Calculations on an interstitial Li atom next to Ga-site Cd in hexagonal GaN (charge +1, spin 1/2, about Cs symmetry, nucleus: Cd with 4 N at 2.10 to 2.21 Å and 1 Li at 2.40 Å, part of the defect, 2.19 Å from the atom with the most spin) with r2SCAN on HSE06 geometries (remark: the isotropic part lacks core polarization) yield a ¹¹¹Cd isotropic hyperfine coupling constant of 223 MHz and a ¹¹¹Cd dipolar hyperfine constant A_dip (A∥ = A_iso + 2A_dip) of -29.5 MHz.